| compound | system | functional | remark | result |
|---|---|---|---|---|
| clean W(110) | reaction HfCp(OMe)3 → Hf(C5H5)(OMe)2* + OMe* (HfCp(OMe)3 = (cyclopentadienyl)trimethoxohafnium) at a full inhibitor layer of aniline (bound by aniline → C6H6N* + ½ H2; 2.7 per nm²), 1.48 nm² periodic slab, gas held at 10 Pa | transition-state theory on r²SCAN+rVV10 | not checked against measurements; from a constrained structure, not a true saddle; the final products' energy is unknown; with estimated vibrations | lg(r<sub>net</sub> / s⁻¹) per site, competing pathways excluded, T = 150 °C -32.4; lg(r<sub>net</sub> / s⁻¹) per site, competing pathways excluded, T = 250 °C -27.4; lg(r<sub>net</sub> / s⁻¹) per site, competing pathways excluded, T = 350 °C -24.0 |
| bare Cu(111) | dimethylbis(methylcyclopentadienyl)hafnium adsorbed on a full inhibitor layer of butanethiol (bound by BuSH → C4H9S* + ½ H2; 6.1 per nm²), 1.48 nm² cell | r²SCAN+rVV10 | not checked against measurements | non-dissociative adsorption energy (negative if bound) -0.46 eV |